polar Pca2₁ HfO2 containing Sr on 3.12% of cation sites together with compensating O-site vacancies on 1.56% of O sites, epitaxial constraint: polar phase (111), biaxial strain +2%, orientation of lowest energy for this phase, 1 SQS, Hf31SrO63; r2SCAN+rVV10 (remark: not checked against measurements); ΔE relative to the polar Pca2_1 film: 0.0 meV per formula unit
OH* on Ni-terminated δ-Ni2Si(100) (b < a < c), simulation cell of 1.05 nm² in the surface plane; rev-vdW-DF2 (remark: not checked against measurements; the surface itself rearranges; at best metastable in rev-vdW-DF2); average formation energy per adsorbate at a coverage of 12.4 nm⁻², relative to gas-phase H2O and H2: -0.34 eV
α-quartz SiO2 (space group P3221), B on Si's site next to interstitial H, charge -1, spin 1/2, about C1 symmetry, nucleus: O with 2 Si at 1.60 to 1.61 Å, 2.38 Å from the atom with the most spin; DD-PBE0 on HSE06 geometries (remark: this charge is never the stable one); ¹⁷O A_iso: -25.0 MHz; ¹⁷O anisotropic hfi parameter (A∥ − a)/2: -3.47 MHz; CQ(¹⁷O): -5.70 MHz; atomic spin population (Voronoi partitioning): 0.019 electrons
pristine Ru(0001), Hf atom (bonded to 4 O, and to Ru of the surface) of intact adsorbed Hf(OMe)4, at a coverage of 0.99/nm²; RPBE ΔSCF on r2SCAN+rVV10 geometries (remark: not checked against measurements; less sure for a transition metal in a compound); core-level Hf 4f7/2 binding-energy shift (relative to Hf bonded to 4 O in gaseous Hf(OMe)4, after adding the adsorbate-free surface's work function): -1.26 eV